Calculated properties

compound, symmetry, theory, mean atomic volume [A^3/atom]
orthorhombic Sc6Cu2Ag, No. 71, DFT-r2SCAN, 20.5